DFT results

- Y6Zn5Sn (space group Immm), 119Sn Mössbauer spectrum: r2SCAN Sn IS vs. CaSnO3 or SnO2 1.85 mm/s, Sn Mössbauer ΔEQ -0.07 mm/s, main component Vzz of the EFG tensor at Sn 0.85 ×10²¹ V/m², quadrupole asymmetry parameter for tin 0.49
- rhombohedral SnMnO3 (space group #167), recoil-free γ-ray resonance absorption by tin-119: r2SCAN Sn IS vs. CaSnO3 or SnO2 0.07 mm/s, Sn Mössbauer ΔEQ -0.07 mm/s, main component Vzz of the EFG tensor at Sn 0.81 ×10²¹ V/m², quadrupole asymmetry parameter for tin 0.00